We ran r2SCAN+rVV10 on Lu₈O₈H₅F₃ in R3m and found that its hole eff. mass (directional harmonic avg.) is 2.259 mₑ and its LuOF–LuOH mixing energy (R3̄m endmembers as reference) is 12.07 meV per atom. We ran LAK on GeSb₂Se₄ in R3m and found that its hole eff. mass (directional harmonic avg.) is 0.748 mₑ. When Te₄O₄Se₃S in Cm is calculated with r2SCAN+D3(BJ), the hole eff. mass (directional harmonic avg.) is 0.688 mₑ and the TeOSe–TeOS mixing energy (P21/m endmembers as reference) is 1.204 meV per atom. When CsAcS₂ in R3m is calculated with mBEEF (remark: doubtful), the hole eff. mass (directional harmonic avg.) is 1.302 mₑ. We ran r2SCAN on Ag₄Hg₂SiGeS₈ in Pm and found that its hole eff. mass (directional harmonic avg.) is 0.932 mₑ, its optical transition energy (median) is 5.302 eV and its Ag₂HgSiS₄–Ag₂HgGeS₄ mixing energy (Pmn21 endmembers as reference) is 0.451 meV per atom. We ran BEEF-vdW on CuAl₂PSe₂ in F222 and found that its hole eff. mass (directional harmonic avg.) is 0.503 mₑ. We ran r2SCAN on Si₄SOSe₆ in Cm and found that its hole eff. mass (directional harmonic avg.) is 1.992 mₑ. We ran r2SCAN on LaPtSbO₆ in P312 (remark: doubtful) and found that its hole eff. mass (directional harmonic avg.) is 2.212 mₑ. When KSrSb in P6₃/mmc is calculated with r2SCAN, the hole eff. mass (directional harmonic avg.) is 0.195 mₑ. When a sheet of ZrSSe in Pmn2₁ (2 layers) is calculated with LDA, the hole eff. mass (directional harmonic avg.) is 0.179 mₑ. When Li2SrPH in Cmcm is calculated with HSE06, the hole eff. mass (directional harmonic avg.) is 0.440 mₑ. We ran r2SCAN on CaPb₂SnTe₂S₂ in P2/m (remark: doubtful: the gap is so narrow that the bands may be inverted) and found that its hole eff. mass (directional harmonic avg.) is 0.064 mₑ.